First-principles data

compound	symmetry	theory	formation energy [eV/atom]
HgBeS2	I-42d	PBEsol	-0.61